Ti3NbN4 (I4/mmm); DFT-r2SCAN; electronic density of states near the Fermi level (within about 0.2 eV) 0.432 states/eV per atom
BaZnGa₃ (I4̄m2); TM; electronic density of states near the Fermi level (within about 0.2 eV) 0.336 states/eV per atom
In₂Te (C2/m), -4.5% isotropic strain within the (001) plane; DFT-HSE06; electronic density of states near the Fermi level (within about 0.2 eV) 0.236 states/eV per atom
Ag₃BiS₄ (I4̄2m); WC; electronic density of states near the Fermi level (within about 0.2 eV) 0.494 states/eV per atom
Zr2PdAuCu2In2 (P-4m2); DFT-PBEsol; electronic density of states near the Fermi level (within about 0.2 eV) 0.221 states/eV per atom; polycrystalline shear modulus in the Voigt-Reuss-Hill approximation 41.69 GPa; Young's modulus E in the Hill approximation 113.9 GPa; single-crystal elastic constant C11 221.9 GPa; single-crystal elastic constant C12 72.70 GPa; single-crystal elastic constant C13 132.6 GPa
Y2Pt3AuAl2 (P3m1), on the lattice of Y2Pt3NiAl2; N12-SX; electronic density of states near the Fermi level (within about 0.2 eV) 0.426 states/eV per atom
TaRh₂Al (I4/mmm); HISS; electronic density of states near the Fermi level (within about 0.2 eV) 0.089 states/eV per atom
CuInSn (P2/m), on the lattice of AgInSn; DFT-PBEsol; electronic density of states near the Fermi level (within about 0.2 eV) 0.366 states/eV per atom; orientationally averaged unscreened plasma frequency 6.581 eV; orientation-averaged ρλ product 11.94 10⁻¹⁶ Ω m²
Zr₂N (I4₁/amd), +4.5% isotropic strain within the (001) plane; r²SCAN+SOC; electronic density of states near the Fermi level (within about 0.2 eV) 0.549 states/eV per atom; E(ε) − E(0) 63.78 meV/atom; mean in-plane stress (negative in compression) 12.12 GPa
Mo₇Cu (P4/mmm), constrained to the Mo₇Ag lattice; DFT-HSE06; electronic density of states near the Fermi level (within about 0.2 eV) 0.679 states/eV per atom
ZrCu₂Sn (P6₃/mmc); MS0; electronic density of states near the Fermi level (within about 0.2 eV) 0.222 states/eV per atom
TiCu2Sn (I4/mmm), on the lattice of TiPd2Sn; DFT-HSE06; electronic density of states near the Fermi level (within about 0.2 eV) 0.536 states/eV per atom; mean Fermi velocity ⟨v_F⟩ 4.472 10⁵ m/s
SrYZn2Ga2 (P-3m1); DFT-r2SCAN; electronic density of states near the Fermi level (within about 0.2 eV) 0.361 states/eV per atom; polycrystalline shear modulus in the Voigt-Reuss-Hill approximation 41.94 GPa; Young's modulus E in the Hill approximation 101.0 GPa; single-crystal elastic constant C11 145.5 GPa; single-crystal elastic constant C12 21.77 GPa; single-crystal elastic constant C13 30.95 GPa
Nb₅Zn (P6̄2m), constrained to the Zr₅Zn lattice; DFT-HSE06; electronic density of states near the Fermi level (within about 0.2 eV) 0.980 states/eV per atom
CuSnAs (P63mc); DFT (LDA); electronic density of states near the Fermi level (within about 0.2 eV) 0.355 states/eV per atom
Zr2RuZn (P4/mmm); DFT-PBEsol; electronic density of states near the Fermi level (within about 0.2 eV) 0.485 states/eV per atom; polycrystalline shear modulus in the Voigt-Reuss-Hill approximation 55.39 GPa; Young's modulus E in the Hill approximation 147.8 GPa; single-crystal elastic constant C11 234.4 GPa; single-crystal elastic constant C12 113.7 GPa; single-crystal elastic constant C13 118.7 GPa
Sr₂Ir₃Rh (R3̄m); DFT-HSE06; electronic density of states near the Fermi level (within about 0.2 eV) 0.599 states/eV per atom
Y2HfInN (P4/mmm); TM; electronic density of states near the Fermi level (within about 0.2 eV) 0.701 states/eV per atom
AuPt₂Zn (I4̄m2), (001) plane strained biaxially by -3%, remaining dimensions unchanged; rVV10; electronic density of states near the Fermi level (within about 0.2 eV) 0.612 states/eV per atom; mean Fermi velocity ⟨v_F⟩ 4.138 10⁵ m/s
Mg₂LaZn₃ (P6/mmm); AM05; electronic density of states near the Fermi level (within about 0.2 eV) 0.456 states/eV per atom
Hf₃VC₄ (Pm3̄m); MS-PBEl; electronic density of states near the Fermi level (within about 0.2 eV) 0.303 states/eV per atom
scandium monoselenide (P6̄m2); DFT-PBEsol; electronic density of states near the Fermi level (within about 0.2 eV) 1.360 states/eV per atom; mean Fermi velocity ⟨v_F⟩ 2.315 10⁵ m/s; orientationally averaged unscreened plasma frequency 3.775 eV; bare in-plane plasma frequency ω_p,ab 3.944 eV; bare c-axis plasma frequency ω_p,c 3.413 eV; orientation-averaged ρλ product 10.29 10⁻¹⁶ Ω m²
Ge5Si2C (P3m1), +1.5% uniaxial strain along [11-20], other dimensions held; DFT-PBEsol; electronic density of states near the Fermi level (within about 0.2 eV) 0.085 states/eV per atom; E(ε) − E(0) 1.968 meV/atom; longitudinal stress in uniaxial tension (+) or compression (−) 2.187 GPa
La₂CuSi (Pmmm), constrained to the La₂AgSi lattice; MS-B86bl; electronic density of states near the Fermi level (within about 0.2 eV) 0.743 states/eV per atom; mean Fermi velocity ⟨v_F⟩ 3.372 10⁵ m/s